Simulation summary

MgZnO2 (P4/nmm), -2% biaxial strain in the (001) plane by DFT-r2SCAN => elastic strain energy 7.618 meV atom⁻¹, average in-plane normal stress (+ tensile, − compressive) -6.609 GPa